Simulation summary

1. Cd2Hg4Te3SSe2 (space group P1): Stillinger-Weber (force field) Hill-averaged shear modulus GH 19.36 GPa, Young's modulus (Voigt–Reuss–Hill average) 51.25 GPa, highest Gamma-point phonon wavenumber of the calculated cell 330.1 cm⁻¹, energy of mixing ΔE_mix (reference states: CdHg2S2Se and CdHg2Te2Se, both in space group Cmc21) 7.032 meV per atom, isotropic Poisson ratio (VRH) 0.324, longitudinal wave velocity of the polycrystalline aggregate 3.180 km s⁻¹